First-principles data

the third intermediate in the aqueous cleavage of the B-N bond of B(NH2)2-NHB(NH2)2 (a cluster model of boron nitride) by acid hydrolysis with H3O⁺, 3 further explicit waters, etchant at 1 mol/L, associative path; at this point: adduct; B3LYP-D4/C-PCM; B–N_LG distance (LG: leaving group): 1.492 Å; length of the new B-O bond: 1.444 Å; angle between the newly formed bond and the leaving-group bond: 117 degrees
protolytic elimination of CH4 from B(CH3)2(NH2) + NH3 to form B(CH3)(NH2)2 in the gas phase; ωB97X-D3(BJ); d(B–N) of the new bond in the first product: 1.42 Å; MBO(B–N) for the new bond in the first product: 1.39; Hirshfeld stockholder charge on the first product's boron atom: 0.18 e; interatomic distance R(H-C) of the newly created bond in the second product: 1.10 Å; H–C Mayer bond order in the second product (new bond): 1.00
transition state of the gas-phase ligand exchange Ni(Me-amd)2 + BH3 → NiH(Me-amd) + BH2N(C(CH3)(NCH3))(CH3), singlet path, step 1 of 2; Me-amd: N,N'-dimethylacetamidinate; ωB97X-D3(BJ) (remark: spin-contaminated); distance between the B and N atoms that become bonded in the reaction: 1.61 Å; Mayer bond index of the B-N bond that the reaction creates: 0.66